Simulation summary

amorphous gallium-zinc oxide (2:1 Ga:Zn), Ga atom (bonded to 4 O; 3.88 Å from the defect) at an O vacancy (charge +2; the missing O was bonded to 2 Ga and 1 Zn; nearest metals Zn at 1.7 Å, Ga at 2.2 Å, Ga at 2.6 Å, Ga at 3.1 Å and Zn at 3.1 Å) / DFT (r2SCAN) (remark: such values missed their lab check; a learned potential made the glass; includes a lasting rearrangement of the glass) / ⁷¹Ga quadrupole coupling C_Q (eQV_zz/h): -5.1 MHz / η (EFG): 0.79
amorphous Ga-Zn oxide (Ga:Zn = 1:2), Ga atom (bonded to 4 O; 3.73 Å from the defect) at an O vacancy holding one H (charge +1; as H on metal; the missing O was bonded to 1 Ga and 2 Zn; nearest metals Ga at 1.8 Å, Zn at 1.9 Å, Zn at 2.6 Å, Zn at 3.4 Å and Ga at 3.4 Å) / DFT (r2SCAN) (remark: such values missed their lab check; a learned potential made the glass; the sign means little, as η is near 1) / ⁷¹Ga quadrupole coupling C_Q (eQV_zz/h): -10.1 MHz / η (EFG): 0.92